First-principles data

Task: estimate the rev-vdW-DF2 result for As2TeSe2 (space group C2/m).
Answer: chain–chain binding energy E_bind 413 meV/Å and excess energy of a freestanding 1D chain over the lowest-energy crystal 418 meV/Å

Task: estimate the optB86b-vdW result for ZrCl4 (space group P2/c).
Answer: chain–chain binding energy E_bind 174 meV/Å and excess energy of a freestanding 1D chain over the lowest-energy crystal 174 meV/Å